Calculated properties

Crystal  Space group  Case  Method  Remark  Result
Tl6OSe2  P-3m1  -  WC  -  computed smallest direct gap 0.510 eV
ZnHgCd2SeTe3  Pmm2  -  TASK  -  computed smallest direct gap 1.315 eV
TaSSe  -  two-dimensional (2D) nanosheet, +2% uniaxial strain along a shortest lattice vector  DFT (r2SCAN)  without LO-TO splitting  highest zone-center phonon 362 cm⁻¹
Mg2AlSi2  Immm  -  r²SCAN+D3(BJ)  -  volume 18 Å³ per atom
CrCa2O3Cl  P4/nmm  -  rVV10  -  Young's modulus (Hill average) 124.6 GPa; elastic constant C11 198.8 GPa; elastic constant C12 67.42 GPa; elastic constant C13 47.80 GPa; elastic constant C33 89.91 GPa; elastic constant C44 42.73 GPa
Ca2PtO4  Cmmm  -  hybrid DFT (HSE06)  -  computed band gap 3.1 eV
intermetallic CdLaAu2Zn2  C2/m  on the lattice of MgLaAu2Zn2  DFT-PBEsol  -  density of states within about 0.2 eV of the Fermi level 0.538 states/eV per atom; shear modulus (Hill average) 26.73 GPa; Young's modulus (Hill average) 73.35 GPa; Poisson's ratio (Hill average) 0.372; longitudinal speed of sound in a polycrystal 3.487 km/s; transverse speed of sound in a polycrystal 1.575 km/s
monoclinic TaBiBa2O6  -  +1.5% uniaxial strain along [001], other dimensions held  hybrid DFT (HSE06)  -  onset of strong absorption (10 per μm) 4.285 eV; reflectance at 589 nm 13.82 %; refractive index at 589 nm 2.184; extinction coefficient at 589 nm 0.000; refractive index at 193 nm 2.601; extinction coefficient at 193 nm 1.127
intermetallic Ni3Pt  P63/mmc  -  hybrid DFT (HSE06)  -  computed band gap 0.0 eV
Ni4CoSn  C2/m  -  SevenNet-0 (machine-learned potential)  -  shear modulus (Hill average) 52.39 GPa; Young's modulus (Hill average) 143.7 GPa; Poisson's ratio (Hill average) 0.371; longitudinal speed of sound in a polycrystal 5.232 km/s; transverse speed of sound in a polycrystal 2.368 km/s; elastic Debye temperature 345.1 K
Cr4Fe3Ni  P-4m2  -  DFT-PBEsol  -  volume 11 Å³ per atom
intermetallic YPd5Al4  P4/mmm  -1.5% uniaxial strain along [100]  vdW-DF2  -  density of states within about 0.2 eV of the Fermi level 0.400 states/eV per atom
CdZn2Ca3S3Se3  Cm  -  DFT (r2SCAN)  -  formation energy -1.5 eV per atom
hexagonal WC  P-6m2  +3% uniaxial strain along [11-20]  DFT (r2SCAN)  -  mean transverse strain -0.655 %
HgPbF6 (mercury lead fluoride)  R-3  -  DFT (r2SCAN)  -  density 6.825 g/cm³; mean distance to the nearest neighbour 2.114 Å; lattice constant a 5.260 Å; lattice constant c 15.90 Å; mean distance from the Pb site to its 6 nearest neighbours 2.087 Å
GaVS4 (gallium vanadium sulfide)  Pnc2  -  DFT (LDA)  -  volume 17 Å³ per atom
intermetallic Ti2Co  Fd-3m  -  DFT (LDA)  doubtful: it includes the strain energy of another functional's geometry  formation energy -0.3 eV per atom
palmierite-type Nb2Ba3O8  R-3m  -0.5% biaxial strain in the (0001) plane  DFT (r2SCAN)  -  electron effective mass 0.45 electron masses
C7H10NO5P  P-1  -  PET-OMAD-S+D3(BJ) (machine-learned potential)  -  lowest optical phonon at the zone centre (negative if imaginary) 44.08 cm⁻¹
ScAg2BiS4 (scandium silver bismuth sulfide)  P2/m  -  PET-MAD-S 1.6+D3(BJ) (machine-learned potential)  -  volume 21 Å³ per atom
Co2Pd2Si (cobalt palladium silicide)  Cmmm  -  DFT (r2SCAN)  -  volume 14 Å³ per atom
YMnFeGe2 (yttrium manganese iron germanide)  I-4m2  +1.5% biaxial strain in the (001) plane, other dimensions held  DFT (LDA)  -  density of states within about 0.2 eV of the Fermi level 0.509 states/eV per atom; spin polarisation near the Fermi level -15.99 %; largest spin moment on one atom 2.159 μB; magnetocrystalline anisotropy (positive for an easy axis) 0.091 meV/atom; magnetocrystalline anisotropy per volume (positive for an easy axis) 0.924 MJ/m³; orbital moment of the most magnetic element 0.029 μB
PdPtCu2O4  P2/m  -  DFT (r2SCAN)  -  reflectance at 589 nm 66.53 %; refractive index at 193 nm 1.052; extinction coefficient at 193 nm 1.183
Rb2Sn3Te5 (rubidium tin telluride)  C2/m  -  hybrid DFT (HSE06)  -  computed band gap 0.4 eV